First-principles data

## gas-phase dissociative electron attachment e⁻ + SnCl(NMe2)2 → Sn(NMe2)2⁻ + Cl
PBE0-D3(BJ)//ωB97X-D3(BJ) results
remark: not checked against measurements
thermochemical threshold at 0 K: 1.90 eV

## ReCl(g) + e⁻ → Re(g) + Cl⁻(g)
B2GP-PLYP-D3(BJ)//ωB97X-D3(BJ) results
remark: not checked against measurements; includes a large, rough spin-orbit shift; a ground state's spin is unsure
thermochemical threshold at 0 K: -0.17 eV

## CH₃CH(CH₃)NCH₂ on a NiSi(010) surface terminated by both Ni and Si atoms (indexed with b < a < c)
detailed balance with unit sticking on r2SCAN+rVV10//rev-vdW-DF2 results
remark: the same calculation in rev-vdW-DF2 missed its lab check on binding energies
log10 k_des (s⁻¹) at 200 °C: -11.9
log10 k_des (s⁻¹) at 300 °C: -6.7
log10 k_des (s⁻¹) at 400 °C: -3.0

## an isolated pair of neutral Li and Pb atoms, lowest electronic state found, relative to the separate atoms
scalar-relativistic r2SCAN results
remark: not checked against measurements
interatomic potential energy U(r) at r = 0.125 Å: 10063.9 eV
interatomic potential energy U(r) at r = 0.15 Å: 7139.3 eV
interatomic potential energy U(r) at r = 0.2 Å: 3974.8 eV
interatomic potential energy U(r) at r = 0.25 Å: 2466.2 eV
interatomic potential energy U(r) at r = 0.3 Å: 1637.6 eV
interatomic potential energy U(r) at r = 0.35 Å: 1127.7 eV

## deposition of TaSi₂(s) from TaF₅(g) and 13/2 SiH₃Cl(g), releasing 5/4 SiF₄(g), 13/4 SiH₂Cl₂(g) and 13/2 H₂(g)
ωB97M-V with measured sublimation enthalpies and rev-vdW-DF2's formation energy of the solid results
remark: this method missed its lab check
enthalpy of reaction at 298 K: -3.70 eV

## a-SiO₂ surface, OH coverage 4.1 nm⁻², reaction O-H* + O-Mg(C5H5)* → (O)2Mg* + CpH (later ligand exchange; following O-H* + MgCp2 → O-Mg(C5H5)* + CpH; the grafted Mg is bonded to one O and one OH of the surface), 1.45 nm² simulation cell
rev-vdW-DF2//r2SCAN+rVV10 results
remark: not checked against measurements; one patch of a glass that a learned potential made
reaction energy including product desorption: 1.31 eV
ΔE_rxn (separated products, best site found): 1.35 eV
E_rxn, adsorbed final state, no desorption: 0.09 eV
E_des of the gaseous product: 1.22 eV

## the aqueous reaction H2O + H12Si6 (SMILES [SiH2]1[SiH2][SiH2][SiH2][SiH2][SiH2]1) → SiH2(OH)(SiH2SiH2SiH2SiH2SiH3), undissociated molecules at 1 mol/L in pure water, no explicit solvent
r2SCAN-D4/SMD//B3LYP-D4 results
remark: checked against only a few measurements
ΔG at 25 °C: -32.5 kJ/mol

## RhSi (Pnma), P on Rh's site
LAK + defect scattering theory results
remark: not checked against measurements; only the initial slope, as a whole at.% may add far less
orientationally averaged specific residual resistivity (dilute limit): 191 μΩ cm per at.%

## 3L MoS₂ (AbA CaC AbA), stacking order: bottom → top, anions: uppercase, doping: symmetric dual gate, carrier temperature: 300 K, geometry: fixed, step: top vacuum − bottom vacuum, each extrapolated to midway between the outermost atoms
LDA results
remark: the same calculation in r2SCAN+rVV10 missed its lab check
potential step ΔV at 3×10¹³ cm⁻² electron doping: 0.0 mV

## 4H-SiC(0001) with each outermost Si capped by one OH, C atom (in C6H18HfN3; bonded to 3 H and N; one of 6 alike) of the adsorbed product of the step O-H* + Hf(NMe2)4 → O-Hf(NMe2)3* + HNMe2, surface coverage 1.02 nm⁻²
PBEsol ΔSCF on r2SCAN+rVV10 geometries results
remark: not checked against measurements; an idealized termination; the product may have lower forms
C 1s core-level shift with respect to C bound to 3 H and N in gas-phase Hf(NMe2)4: -0.98 eV

## gas-phase dissociation AlH(OSiMe3) → AlH + OSiMe3
ωB97M-V//ωB97X-D3(BJ) results
remark: not checked against measurements
bond dissociation energy (BDE) at 0 K: 4.10 eV

## clean monoclinic HfO₂(1̄11) slab, F atom (bonded to C; one of 3 alike) of intact adsorbed CF4, surface coverage 0.76 nm⁻²
HSE06 ΔSCF on r2SCAN+rVV10 geometries results
remark: its lab check passed, but had no case like this
F 1s XPS peak position on a binding-energy scale zeroed at the adsorbate-free surface's vacuum level and calibrated with one measured line: 695.24 eV

## Ga-Zn-O in the amorphous phase (Ga:Zn at. ratio 5:1), O vacancy (charge +1; the missing O was bonded to 3 Ga; nearest metals Ga at 1.8 Å, Ga at 1.9 Å, Ga at 2.9 Å, Zn at 3.7 Å and Ga at 3.7 Å)
HSE06 results
remark: not checked against measurements; a learned potential made the glass
energy with respect to the mean of the two adjacent charge states (positive means this state is never stable): 0.26 eV

## interstitial H in amorphous Ga-Zn oxide (Ga:Zn = 1:5), charge -1, as a hydroxyl whose O is bonded to Zn at 2.01 Å, Zn at 2.07 Å, Zn at 2.08 Å, with the next O 1.66 Å from H
r2SCAN results
remark: a learned potential made the glass; this method's wavenumbers just missed their lab check
harmonic wavenumber of the O–H stretching mode: 3130 cm⁻¹
bond length d(O-H): 0.994 Å
QTAIM charge of H: 0.61 e

## gaseous GaMe2(NH2), name: amidodimethylgallium
PBE0-D3(BJ)//ωB97X-D3(BJ) results
remark: not checked against measurements
adiabatic IP: 8.44 eV

## HfGa2-type TiAl₂, cell and coordinates from the r²SCAN meta-GGA
PBEsol results
a-axis ρ₀λ figure of merit in the constant-mean-free-path approximation: 17.2 ×10⁻¹⁶ Ω m²
ρλ along the c axis at constant λ: 34.5 ×10⁻¹⁶ Ω m²
ρλ (constant λ, from direction-averaged σ): 20.7 ×10⁻¹⁶ Ω m²

## antiparallel bilayer PtS₂ with AbC AcB stacking, 2 GPa pressure applied perpendicular to the layers, first letter is the lowest site, anion sites in capitals
HSE06 on r2SCAN+rVV10 geometries results
remark: not checked against measurements
calculated band gap Eg: 1.8 eV

## ZnS (F4̄3m), 90° partial dislocation of Shockley type, dislocation with b = 1/6⟨112⟩ lying along ⟨110⟩ in the (111) slip plane, lowest-lying core structure located, periodic dipole model, 18 Å between cores
dielectric-dependent r2SCAN hybrid on r2SCAN geometries results
remark: the same calculation in HSE06 missed its lab check
HOMO position above bulk Ev, both cores considered, bulk bandgap 3.95 eV: 1.74 eV
energy of the lowest empty state with respect to the top of the bulk valence band, taken over both cores, at a bulk energy gap of 3.95 eV: 3.26 eV

## gas-phase reaction Y(OtBu)3 + H2O → Y(OH)(OtBu)2 + tBuOH
PBE0-D3(BJ) results
magnitude of the imaginary frequency at the transition state: 831 cm⁻¹
transition-state O-H bond length (bond being broken): 1.192 Å
transition-state Y-O bond length (bond being broken): 2.227 Å
O···H separation in the TS structure for the nascent bond: 1.240 Å
Y···O separation in the TS structure for the nascent bond: 2.278 Å

## gas-phase dissociative electron attachment e⁻ + SnMeBr → SnBr⁻ + CH3
B2GP-PLYP-D3(BJ)//ωB97X-D3(BJ) results
remark: not checked against measurements
thermochemical threshold at 0 K: 0.94 eV

## F occupying the oxygen site in amorphous 5:1:6 In-Ga-Zn oxide, O site originally coordinated by Ga (1.90 Å), two Zn (1.97 and 2.12 Å) and In (2.11 Å)
HSE06 results
remark: a learned potential made the glass; not checked against measurements; one site in one model
reaction energy for filling the oxygen vacancy with ½F₂ (charge state 0 → +1, Fermi level at the CBM, negative if favorable): -4.79 eV
reaction energy for filling the oxygen vacancy with ½F₂ (charge state +2 → +1, Fermi level at the CBM, negative if favorable): -4.21 eV

## gas-phase reaction Zr(NMe2)3(OtBu) → Zr(NMe2)2(OtBu) + NMe2
a collision-limit estimate on r2SCAN-D4//PBE0-D3(BJ) results
remark: not checked against measurements
log10 k∞ (s⁻¹), upper bound, 200 °C: -17.5
log10 k∞ (s⁻¹), upper bound, 300 °C: -10.9
log10 k∞ (s⁻¹), upper bound, 400 °C: -6.4

## Pt (Fm3̄m), H adatom on the (111) surface, unreconstructed, with the A step (close-packed, with a square microfacet), on the vicinal (557) surface with terraces 13.6 Å wide, one H per 8.3 Å of step, with H at the step, in an hcp hollow, bonded to 1 Pt of the step's foot and 2 Pt of the terrace
PBEsol results
remark: not checked against measurements; on a coarse k-mesh; may be a saddle
relative energy ΔE with respect to the preferred site at the step: 0.26 eV

## α-Al₂O₃ (R3̄c), N interstitial defect, charge +1, spin 1, about C1 symmetry, nucleus: N with 1 O at 1.26 Å and 2 Al at 1.90 to 2.15 Å, part of the defect and with the most spin
HSE06 results
remark: a lower, rearranged state exists; the ground state is unsure
isotropic hyperfine parameter A_iso of ¹⁴N: 19.6 MHz
dipolar hyperfine coupling T of ¹⁴N (A∥ = A_iso + 2T): -17.7 MHz
¹⁴N quadrupole coupling constant e²qQ/h: 2.42 MHz
η_EFG: 0.17
spin density integrated over the atom's Voronoi cell: 1.142 electrons
spin-up minus spin-down s occupation in the atom's PAW sphere: 0.028 electrons